First-principles data

formula; system; theory; remark; result
the reaction Ru(Me-amd)2(CO)2* → Ru(Me-amd)2(CO)* + CO* on Ru(10-15) precovered with 5.9 CH3 per nm²; 1.69 nm² cell, Me-amd: N,N'-dimethylacetamidinate; harmonic transition-state theory on optB88-vdW//rev-vdW-DF2; "the same calculation in rev-vdW-DF2 missed its lab check on clean surfaces' barriers; the layer rearranges into a higher form than its reference, and a lower one may exist; the saddle has no imaginary mode on a rigid slab; the search may have missed a lower arrangement of the layer; may be too fast, as any rise to the separated fragments isn't counted"; "log10 of the forward rate constant in s⁻¹ (200 °C) 8.1; log10 of the forward rate constant in s⁻¹ (300 °C) 8.9; log10 of the forward rate constant in s⁻¹ (400 °C) 9.5"
amorphous indium gallium oxide with an atomic In:Ga ratio of 1:2; "Ga atom (bonded to 4 O; 3.57 Å from the defect) at interstitial H (charge -1; as H on metal; nearest metals Ga at 1.5 Å, Ga at 2.5 Å, Ga at 3.0 Å, Ga at 3.1 Å and Ga at 3.3 Å)"; HSE06 on r²SCAN geometries; "such values missed their lab check; a learned potential made the glass; usually not the lowest form at this charge"; quadrupole coupling C_Q of ⁷¹Ga -16.2 MHz
reaction Cu(P(CH3)3)(Cp)* → Cu(P(CH3)3)* + (Cp)* on Al-terminated θ-CuAl2(001) precovered with 3.3 (Cp) per nm²; 1.83 nm² of surface per periodic cell; harmonic transition-state theory on RPBE//rev-vdW-DF2; "the barrier may be far too high, as the path may not begin at the reactant's lowest pose; the surface itself rearranges; the layer rearranges into a higher form than its reference, and a lower one may exist; the search may have missed a lower arrangement of the layer; any barrier to entering the layer is left out; may be too fast, as any rise to the separated fragments isn't counted"; log10 of the reaction probability per collision from the gas (300 °C, if the layer doesn't block it) -27.7
clean Si(001)-2×1, with its top layer of P; neutral In atom on Si's site, 2.36 nm² cell; r²SCAN+rVV10; its k-points omit Γ, so the gap may be too wide; "highest occupied level of the slab (with In in the second atomic layer, relative to vacuum) -5.74 eV; lowest unoccupied level of the slab (with In in the second atomic layer, relative to vacuum) -5.48 eV"
zinc-blende InP; Bi substituting for In (Bi_In), net magnetization 0 μB (q = +2), 1 μB (q = +1); DD-r²SCAN; such values missed their lab check; "vertical emission energy if radiative (electron capture at charge +2) 1.02 eV; vertical photoionization energy (electron release from charge +1) 1.41 eV; vertical emission energy if radiative (hole capture at charge +1) 0.07 eV; vertical photoionization energy (hole release from charge +2) 0.46 eV"
a bilayer of SnSSe (Se-Sn-S from the bottom) on ZrS2 in AbC CaB stacking; sites lettered from the bottom, anions in capitals, strained to a common lattice; HSE06-D3(BJ) on r²SCAN+rVV10 geometries; "not checked against measurements; sensitive to the layer spacing, which this method didn't relax"; energy relative to AbC AbC stacking 113.83 meV per unit cell
gaseous TaF2; name: tantalum difluoride; G0W0@ωB97X-D3(BJ)//ωB97X-D3(BJ); "not checked against measurements; a ground state's spin is unsure"; binding energy of occupied level 7 (counted from the highest, with levels of like energy grouped) 36.4 eV
gas-phase dissociative ionization e⁻ + YCp2Br → YCpBr⁺ + Cp + 2 e⁻; -; PBE0-D3(BJ)//ωB97X-D3(BJ); not checked against measurements; thermochemical threshold energy at 0 K 10.02 eV